Within DFT (r2SCAN), AlIn<sub>2</sub>O<sub>6</sub>Sc (R3) (biaxially strained by +2.4% in the (10-10) plane) (remark: doubtful) is found to have a hole effective mass m<sub>h</sub>* harmonically averaged over directions of 2.749 m0.
Mn<sub>3</sub>Sn<sub>2</sub>V<sub>3</sub> (Pm) was studied in DFT-PBEsol, where its mean density of states in a window of roughly ±0.2 eV centred on E<sub>F</sub> equals 0.800 states/eV per atom, its spin polarization near the Fermi level equals 6.73 % and its largest local spin magnetic moment μ<sub>spin</sub> equals 1.643 μB.
AlCuTe<sub>2</sub> (P3m1) (biaxially strained by -3% in the (0001) plane) was studied in AM05, where its volume equals 26 Å³/atom.
Within HSE06@PBE, Li3As (P63/mmc) is found to have a theoretical smallest direct gap of 2.572 eV.